Calculated properties

At the DFT (PBEsol) level, tetragonal Ta2RhAuCo2Cd2 (P-4m2) (+3% biaxial strain in the (110) plane) shows a net magnetic moment of 0.1 μB per atom.

According to r2SCAN meta-GGA, rhombohedral CoAg3Al3 (R3m) has a net magnetic moment of 0.2 μB per atom.

According to v2-sregTM, monoclinic VSn3Se8 (P2/m) has a net magnetic moment of 0.1 μB per atom.

According to r2SCAN meta-GGA, hexagonal Cu2GaFeO4 (P-6m2) (+0.75% shear strain between [1-100] and [0001]) has a net magnetic moment of 0.6 μB per atom.

According to r2SCAN meta-GGA, hexagonal HfMo2CrN4 (P-6m2) (P-6m2 order with 14% unlike pairs) has a net magnetic moment of 0.4 μB per atom.

At the r2SCAN meta-GGA level, tetragonal ordered MnSe0.2Te0.8 (I-4m2) (spins ferromagnetic) shows a net magnetic moment of 2.5 μB per atom.

At the WC level, monoclinic PtFePdNi (P2/m) shows a net magnetic moment of 1.1 μB per atom.

According to r2SCAN meta-GGA, tetragonal CoAg2 (I4/mmm) has a net magnetic moment of 0.6 μB per atom.

According to PBEsol+SOC, trigonal TiVSn2S8 (P-3m1) (-1.2% biaxial strain in the (0001) plane) has a net magnetic moment of 0.1 μB per atom.

At the DFT (PBEsol) level, Sc2MnZrO6 (R3) shows a net magnetic moment of 0.5 μB per atom.

At the DFT (PBEsol) level, rhombohedral Ag2Cr3TaS8 (R-3m) (spins 120° order) shows a net magnetic moment of 0.0 μB per atom.

At the DFT (PBEsol) level, tetragonal Fe5Co2Ni (I4/mmm) (+2% biaxial strain in the (001) plane, other dimensions held) shows a net magnetic moment of 2.2 μB per atom.